DFT results

ordered Ta₀.₂₅Nb₀.₇₅Te₂ in P-6m2 | r2SCAN+rVV10 | density: 7.44 g/cc | energy above the convex hull of competing phases: 11 meV atom⁻¹ | cohesion energy: 4.57 eV per atom | DOS(EF): 0.44 per eV per atom
γ-magnesium orthogermanate | r²SCAN | minimum swap energy ΔE_swap over pairs of unlike atoms: 2.57 eV
Sn₈Ge₁₅RuO₄₈ in P1 | r²SCAN | ΔEf: -1.7 eV per atom
chalcopyrite-type zinc germanium diphosphide (110) | the study of adsorption in HSE06+D4 (starting from r2SCAN's structures) | ΔE_ads(CO) at the HSE06-D4 level: -0.42 eV
alpha-gallium germanium telluride | r2SCAN+rVV10 | ΔEf: -0.3 eV per atom
CaLaGa3OS6 in Cmm2, (221) surface | r²SCAN | surface energy per unit area: 0.6 J/m^2
Ag16In15NbTe24Se8 in P1 | r2SCAN+rVV10 | density: 5.90 g/cc | energy above the convex hull of competing phases: 41 meV atom⁻¹ | cohesion energy: 3.14 eV per atom
TbTa2Os2 in I4/mmm | r²SCAN | density: 14.72 g/cc | energy above the convex hull of competing phases: 6 meV atom⁻¹ | DOS(EF): 0.52 per eV per atom
VSe₂Br₂ in P-1 | r2SCAN+rVV10 | calculated bandgap energy: 1.1 eV
Cs₃Ag₃Bi₂ in R-3m | r²SCAN | average volume per atom: 39 Å^3/atom
LaY₇V₈O₃₂ in I-4 | r2SCANh | average volume per atom: 12 Å^3/atom
calcium monoaluminate in P2₁, compare: structure | RPBE against the same structure relaxed again | relative energy ΔE_RPBE with respect to the trial's reported lower-energy structure: -52 meV atom⁻¹